DFT results

Formula, Space group, Functional, Result
alpha-Sr2VO4, -, r²SCAN+U, magnetic moment 0.00 μB/atom
NaCaIrH6, F-43m, AFQMC on cohesion (with the RPA's size correction), cohesive energy by AFQMC 3.34 eV per atom; share of the cohesive energy that comes from correlation 32 %